Calculated properties

LuSc(BO3)2 (R-3) by r²SCAN -> magnitude of the Sc quadrupole coupling constant 9.10 MHz, Sc NQR frequency ν_NQR (highest line) 1.95 MHz, zz component of the B electric-field-gradient tensor in its principal axis system 2.75 ×10²¹ V/m², η of the EFG at B 0.00, magnitude of the B quadrupole coupling constant 2.70 MHz, B NQR frequency ν_NQR (highest line) 1.35 MHz
TiNbRu₂ (P4/mmm, no. 123) by r²SCAN -> magnitude of the Nb quadrupole coupling constant 11.4 MHz, Nb NQR frequency ν_NQR (highest line) 1.89 MHz, zz component of the Ru electric-field-gradient tensor in its principal axis system 2.50 ×10²¹ V/m², η of the EFG at Ru 0.00, magnitude of the Ru quadrupole coupling constant 27.8 MHz, Ru NQR frequency ν_NQR (highest line) 8.34 MHz
Sc₂RuGa₃ (R-3m, no. 166) by r²SCAN -> magnitude of the Ru quadrupole coupling constant 41.9 MHz, Ru NQR frequency ν_NQR (highest line) 12.6 MHz, zz component of the Ga electric-field-gradient tensor in its principal axis system -8.27 ×10²¹ V/m², η of the EFG at Ga 0.23, magnitude of the Ga quadrupole coupling constant 34.2 MHz, Ga NQR frequency ν_NQR (highest line) 17.3 MHz
CsRbTlBi (Imm2, no. 44) by r²SCAN+rVV10 -> magnitude of the Bi quadrupole coupling constant 60.9 MHz, Bi NQR frequency ν_NQR (highest line) 10.1 MHz
CrNbS₅ (P2₁/m, no. 11) by r²SCAN+rVV10 -> magnitude of the Nb quadrupole coupling constant 23.6 MHz, Nb NQR frequency ν_NQR (highest line) 3.91 MHz
SrCa₆Zn₂ (C2/m, no. 12) by r²SCAN -> magnitude of the Zn quadrupole coupling constant 4.55 MHz, Zn NQR frequency ν_NQR (highest line) 1.25 MHz
SrMg₂RhGa (P4/mmm, no. 123) by r²SCAN -> magnitude of the Ga quadrupole coupling constant 74.3 MHz, Ga NQR frequency ν_NQR (highest line) 37.2 MHz
CsPuVS₄ (P2₁/m, no. 11) by r²SCAN+rVV10 -> magnitude of the V quadrupole coupling constant 3.39 MHz, V NQR frequency ν_NQR (highest line) 0.666 MHz
BaCuCl3 (P21/c) by r²SCAN+rVV10 -> magnitude of the Cu quadrupole coupling constant 55.6 MHz, Cu NQR frequency ν_NQR (highest line) 27.9 MHz
RbCu4Se3 (P4/mmm) by r²SCAN -> magnitude of the Cu quadrupole coupling constant 18.2 MHz, Cu NQR frequency ν_NQR (highest line) 9.12 MHz
BaAl₄Sb₂O₁₂ (I4/m, no. 87) by r²SCAN -> magnitude of the Al quadrupole coupling constant 2.70 MHz, Al NQR frequency ν_NQR (highest line) 0.801 MHz, zz component of the Sb electric-field-gradient tensor in its principal axis system 4.42 ×10²¹ V/m², η of the EFG at Sb 0.62, magnitude of the Sb quadrupole coupling constant 58.0 MHz, Sb NQR frequency ν_NQR (highest line) 16.3 MHz
CaAu₂GaAl (P4/nmm, no. 129) by r²SCAN -> magnitude of the Ga quadrupole coupling constant 12.4 MHz, Ga NQR frequency ν_NQR (highest line) 6.19 MHz, zz component of the Al electric-field-gradient tensor in its principal axis system -0.63 ×10²¹ V/m², η of the EFG at Al 0.00, magnitude of the Al quadrupole coupling constant 2.24 MHz, Al NQR frequency ν_NQR (highest line) 0.671 MHz
PdAu₅In₂ (Pbam, no. 55) by r²SCAN -> magnitude of the In quadrupole coupling constant 23.4 MHz, In NQR frequency ν_NQR (highest line) 3.90 MHz
NaPtO₃ (R-3, no. 148) by r²SCAN -> magnitude of the O quadrupole coupling constant 6.60 MHz, O NQR frequency ν_NQR (highest line) 1.85 MHz
TiV₂S₄ (C2/m, no. 12) by r²SCAN -> magnitude of the V quadrupole coupling constant 1.42 MHz, V NQR frequency ν_NQR (highest line) 0.279 MHz
Cs2UI5Cl (I4mm) by r²SCAN+U -> magnitude of the Cl quadrupole coupling constant 4.52 MHz, Cl NQR frequency ν_NQR (highest line) 2.29 MHz